First-principles data

RuZr5 (P4/mmm), titanium substituting for zirconium (site 3 of 3), site fraction 1/20 | r²SCAN+SOC | substitution energy E_sub: 0.24 eV
(001) Pd2Pt3Fe4 surface (C2/m), t_film = 7.7 Å | r²SCAN+rVV10 | computed bandgap: 0.00 eV
(110) Zn5Sc4Ca surface (P4/mmm), t_film = 7.1 Å | r2SCAN | DOS within ~0.2 eV of EF: 0.843 states/eV per atom
Hf2Ta2C3 (C2/m), (001) surface, 5.3 Å film | HSE06 | computed bandgap: 0.00 eV
palladium monosilicide (P4/nmm) | r2SCAN | DOS within ~0.4 eV of EF: 0.247 states/eV per atom
In8AuY2 (Cmmm), zirconium substituting for yttrium, site fraction 1/6 | PBEsol | DOS within ~0.4 eV of EF: 0.442 states/eV per atom
Al2AgNi3Ti6 (I4mm) | PBEsol | DOS within ~0.4 eV of EF: 1.128 states/eV per atom | Voigt–Reuss–Hill shear modulus: 44.65 GPa | VRH Young's modulus: 120.3 GPa | ΔH_mix relative to Ti3Ni2Al (P4/mmm) and Ti3Ag2Al (P4/mmm): 34.82 meV per atom | Poisson's ratio (Hill): 0.347 | vL (polycrystal): 5.647 km/s
LuScO3 (P63/mmc) | HSE06 | computed largest energy gap near the Fermi level: 4.802 eV | computed HOMO-LUMO energy gap ΔEHL: 4.802 eV